Computed values

ScZrSi [P4/nmm] was studied in MACE-MPA-0 (machine-learned potential), where its arithmetic mean of the Voigt and Reuss shear moduli equals 47.61 GPa, its polycrystalline Young's modulus (Hill) equals 121.9 GPa, its c11 equals 132.3 GPa, its c12 equals 90.96 GPa, its c13 equals 52.30 GPa and its c33 equals 176.7 GPa.

Within DFT (r2SCAN), C_B in dimanganese boride [No. 140] (1/8 substitution) is found to have a density of states within about 0.4 eV of the Fermi energy of 0.980 states/eV per atom.